Simulation summary

tetragonal La4Ni2Zn2BC in No. 139; PET-OMat-S (machine-learned potential) (remark: doubtful: the cell and its end members may not have kept one structure); energy of mixing ΔE_mix (reference states: La2NiZnC and La2NiZnB, both in space group P4/mmm): -10.60 meV/atom